Calculated properties

| compound | space group | system | theory | remark | result | lab value |
|---|---|---|---|---|---|---|
| In-Al-Bi compound InAlBi₂ | Amm2 | - | DFT (r2SCAN) | - | crystallographic density Dx 8.191 g/cm^3; nearest-neighbor distance averaged over all atoms 3.018 Å; unit-cell edge length a 5.489 Å; unit cell dimension b 6.050 Å; lattice constant c 6.835 Å; ⟨dNN⟩ (Bi site, 5-fold coordination) 3.049 Å | - |
| FePtNi2 | Pmma | - | EAM (force field) | without LO-TO splitting | maximum zone-center phonon frequency (no LO-TO splitting) 290 cm-1 | - |
| rutile TiO₂ | P4₂/mnm | +1.5% equibiaxial strain in (001), other strain components zero | DFT (r2SCAN) | doubtful | electron effective mass 0.89 m_e | unstrained TiO2 (anatase, I41/amd): electron mass 1 m_e (smallest effective mass, slightly oxygen-deficient) |
| NaNbO3 | R3c | -0.75% uniaxial strain along [0001] | vdW-DF2 | - | strain-induced change in total energy 1.011 meV per atom; σ_uniaxial (tensile > 0) -1.044 GPa | - |
| zirconium titanium selenide (ZrTiSe₄) | - | nanosheet, isotropic in-plane strain of +1% | DFT-PBE | doubtful | near-Fermi-level density of states (DOS, window half-width ≈ 0.2 eV) 0.142 states/eV per atom | - |
| TiW | Cmmm | +0.8% biaxial strain in the (010) plane | DFT-PBE | - | largest W–ligand distance in the first coordination shell 2.770 Å; strain perpendicular to the (010) plane -0.706 % | - |
| zirconium palladium sulfide (ZrPdS₄) | P2/m | - | r2SCAN+rVV10 | - | hole effective mass (harmonic mean over directions) 0.566 m_e; arithmetic mean of the Voigt and Reuss shear moduli 22.00 GPa; VRH-averaged elastic modulus E 55.33 GPa; νH 0.258 | - |
| GaAlAsSb | P3m1 | -0.5% (0001) biaxial strain | PET-MAD-S 1.6 (machine-learned potential) | - | lowest zone-center optical phonon frequency (negative if imaginary) 57.26 cm-1 | - |